DFT results

At the PBE level, MnNiAl (P6$_3$/mmc) (uniaxial [1$\bar{1}$00] strain of +2%) shows a density of states within about 0.2 eV of the Fermi level of 0.650 states/eV per atom, a spin polarisation near the Fermi level of -41.65 %, a largest spin moment on one atom of 2.998 μB, an energy relative to the unstrained cell of 3.143 meV/atom and a uniaxial stress, positive in tension of 4.001 GPa.
According to PBE+D3(BJ)+SOC, Mg$_2$Bi (P6/mmm) has a density of states within about 0.2 eV of the Fermi level of 0.541 states/eV per atom and a mean Fermi velocity of 8.206 10⁵ m/s.
According to PBE, Fe$_2$Co$_3$Pd$_3$ (Fmmm) has a density of states within about 0.2 eV of the Fermi level of 0.821 states/eV per atom, a spin polarisation near the Fermi level of -68.90 % and a largest spin moment on one atom of 2.962 μB.
According to PBE, HfZrCN (P3m1) has a density of states within about 0.2 eV of the Fermi level of 0.317 states/eV per atom, a mean Fermi velocity of 5.080 10⁵ m/s, a Drude plasma energy (mean over directions) of 4.351 eV, a Drude plasma energy (in the basal plane) of 3.646 eV, a Drude plasma energy (along c) of 5.497 eV and a resistivity times mean free path, ρλ (mean over directions) of 14.26 10⁻¹⁶ Ω m².
According to PW91, AuAg3In3Ga (Amm2) (-2% biaxial strain in the (010) plane) has a density of states within about 0.2 eV of the Fermi level of 0.336 states/eV per atom.
At the PBE level, Al2PSb (P4/mmm) shows a density of states within about 0.2 eV of the Fermi level of 0.528 states/eV per atom.
According to PBE, ordered SrZrTe$_{0.5}$Se$_{2.5}$ (Amm2) (remark: doubtful) has a density of states within about 0.2 eV of the Fermi level of 0.207 states/eV per atom.
At the LDA level, rhodplumsite (Rh$_3$Pb$_2$S$_2$) shows a density of states within about 0.2 eV of the Fermi level of 0.513 states/eV per atom.